| formula | symmetry | functional | result |
|---|---|---|---|
| C10H4N2S4 | P21/c | r²SCAN+rVV10 | mean Bader basin volume (C) 10.8 Å³; mean Bader basin volume (H) 5.9 Å³; mean Bader basin volume (N) 21.3 Å³; mean Bader basin volume (S) 23.0 Å³ |
| HgPb2Y | P4/mmm, No. 123 | r2SCAN | mean Bader basin volume (Y) 17.7 Å³; mean Bader basin volume (Hg) 28.4 Å³; mean Bader basin volume (Pb) 30.2 Å³ |
| Zr2Ir5Si3 | Cmc21 | r2SCAN | mean Bader basin volume (Zr) 12.3 Å³; mean Bader basin volume (Ir) 19.7 Å³; mean Bader basin volume (Si) 9.4 Å³ |
| CaGe2Ru2 | I4/mmm, No. 139 | r2SCAN | mean Bader basin volume (Ca) 13.5 Å³; mean Bader basin volume (Ru) 20.1 Å³; mean Bader basin volume (Ge) 18.2 Å³ |